With r2SCAN meta-GGA, we obtain for RhSn$_{8}$Ge$_{15}$O$_{48}$ (P1) a B$_{0}$ of 71 GPa.
With r2SCAN+rVV10, we obtain for Sc$_{5}$As$_{3}$ (Pnma) a shear elastic modulus of 52 GPa and a Young's modulus (Y) of 131 GPa.